Calculations on MoF6 adsorbed on Mo(110) with an F precoverage of 10.7 nm⁻² (in-plane cell area 1.12 nm²) with rev-vdW-DF2 (remark: this method missed its lab check on clean surfaces; the layer rearranges into a higher form than its reference, and a lower one may exist; the layer has a lower arrangement that the search missed) yield a chemisorption or physisorption energy (negative if bound) of -1.70 eV and a weakening of adsorption relative to the clean surface (positive if weaker) of 0.90 eV. Calculations on the reaction O-H* + benzaldehyde → O-(benzaldehyde·H)* on non-crystalline SiO2 with 4.1 surface OH groups per square nanometer (A = 1.45 nm² per cell) with HSE06-D3(BJ)//r²SCAN+rVV10 (remark: r2SCAN+rVV10 missed its lab check on barriers; one patch of a glass that a learned potential made; the slab has a lower form) yield an Ea from the adsorbed state of 1.52 eV and a transition-state level, with the zero of energy at the separated reactants of 0.10 eV. With LAK + Boltzmann transport with a constant mean free path, we obtain for full-Heusler LuNi2Sn (crystal structure from r2SCAN) (remark: the same calculation in r2SCAN missed its lab check) a Hall carrier concentration nH at 295 K (from the magnitude of the mean RH) of 2.25 ×10²² cm⁻³ and a 295 K Hall mobility per nm of MFP of 2.00 cm²/(V s). Calculations on polar orthorhombic (Pca21) ZrO2 with Lu on 12.5% of the cation sites and Ta on 12.5% of the cation sites (stress-free, one quasi-random Zr24Lu4Ta4O64 cell) with r²SCAN+rVV10 yield a volume per cation site of 33.85 Å3 and a mean polar displacement of the anions from their fluorite sites of 0.287 Å. With ωB97M-V//ωB97X-D3(BJ), we obtain for dissociative electron attachment to gas-phase AlFBr2 yielding Br⁻ and AlFBr (remark: not checked against measurements) a thermodynamic threshold (T = 0 K) of 0.98 eV. Calculations on SiI3CH3 on Si-terminated hexagonal MoSi2(10-11) with r²SCAN+rVV10//rev-vdW-DF2 (remark: the same calculation in rev-vdW-DF2 missed its lab check on binding energies) yield a G_ads (harmonic), 10 Pa, 200 °C of 0.64 eV, a G_ads (harmonic), 10 Pa, 300 °C of 0.91 eV and a G_ads (harmonic), 10 Pa, 400 °C of 1.18 eV. Calculations on the K–Cd pair (neutral atoms, isolated) (for the lowest-energy unrestricted determinant found) with scalar-relativistic r²SCAN yield a N↑ − N↓ at 2.2 Å separation of 1, a N↑ − N↓ at 2.4 Å separation of 1, a N↑ − N↓ at 2.6 Å separation of 1, a N↑ − N↓ at 2.8 Å separation of 1, a N↑ − N↓ at 3 Å separation of 1 and a N↑ − N↓ at 3.25 Å separation of 1. With r²SCAN + one-dimensional multiphonon theory with HSE06 coupling, we obtain for Bi on Hf's site in monoclinic HfO2 [P21/c] (net spin 0 μB at charge +1 and 1 μB at charge 0) (remark: one charge is never the lowest (negative U); the host also self-traps holes; other routes probably dominate; depends on where the coupling is taken; such values missed their lab check badly, and real capture can be far faster) a direct multiphonon hole capture cross-section at 300 K, charge state 0 of 1.6e-17 cm². With DFT-r2SCAN, we obtain for wurtzite AlN co-doped with Ca (16.7% of cation sites) and Sn (16.7% of cation sites) (cell and ions relaxed to zero stress, single Al32Ca8Sn8N48 SQS cell) (remark: the same calculation in r2SCAN+rVV10 missed its lab check) a square of the thickness-mode electromechanical coupling factor kt of 6.3 %. Calculations on the reaction Zr(NMe2)4 → C8H23N4Zr* + H* (by C-H scission, on the surface's metal atoms; Zr(NMe2)4 = tetrakis(dimethylamido)zirconium) on bare TiN(100) (1.16 nm² cell) with optB88-vdW//r²SCAN+rVV10 (remark: not checked against measurements) yield an energy change of reaction from isolated reactants to adsorbed products of -2.82 eV. Calculations on *RhHCl2 → *RhCl2 + *H on the Al/Rh-terminated RhAl(110) facet with RPBE//rev-vdW-DF2 yield an activation barrier relative to the adsorbed reactant of 0.24 eV. Calculations on an O atom (bonded to 2 In and 1 Zn at 1.88 to 2.10 Å) in amorphous InGaZnO4 (cooled at 270 K/ps) (defect-free, quenched sample 8) with HSE06 on r²SCAN geometries (remark: such values missed their lab check; a learned potential made the glass) yield an oxygen-17 quadrupolar coupling C_Q of 4.61 MHz. With PBE0-D3(BJ), we obtain for the gas-phase reaction InCl2(NiPr2) → InCl2 + NiPr2 a length of the In-N bond to the dissociating ligand before dissociation of 2.004 Å, a total Wiberg-Mayer bond order to the leaving ligand of 0.94, a relaxed force constant of the bond that breaks of 262 N/m, an atoms-in-molecules (AIM) charge on the leaving ligand in the reactant of -0.41 e and a De (frozen fragment geometries) of 245 kJ mol⁻¹. With RPBE on rescaled r²SCAN geometries, we obtain for H bound to the C vacancy in hexagonal WC [#187] (H with 6 W and 8 C neighbors, including C vacancy formation, chemical potentials from gaseous H2 for H and the pure element for C) (remark: not checked against measurements) a solution energy without ZPE correction of 2.90 eV and a zero-point-corrected dissolution energy (zero-point term from r²SCAN) of 2.87 eV. With DFT-r2SCAN, we obtain for an O atom (bonded to 2 Ga and 1 Zn; 2.94 Å from the defect) at interstitial H (charge -1; as H on metal; nearest metals Zn at 1.7 Å, Zn at 1.9 Å, Ga at 2.4 Å, Ga at 3.2 Å and Zn at 3.3 Å) in amorphous Ga-Zn oxide (Ga:Zn = 1:1) (remark: such values missed their lab check; a learned potential made the glass; usually not the lowest form at this charge) an oxygen-17 quadrupolar coupling C_Q of 4.85 MHz and a quadrupolar asymmetry parameter ηQ of 0.20. Calculations on an In atom (bonded to 6 O; 2.72 Å from the defect) at interstitial H (charge +1; as a hydroxyl; nearest metals In at 2.7 Å, Ga at 2.7 Å, In at 2.7 Å, In at 2.8 Å and In at 2.9 Å) in amorphous In-Ga-Zn-O (In:Ga:Zn = 4:1:1) with LAK on r²SCAN geometries (remark: such values missed their lab check, which had only other elements; a learned potential made the glass) yield a nuclear quadrupole interaction constant C_Q(¹¹⁵In) of 215 MHz.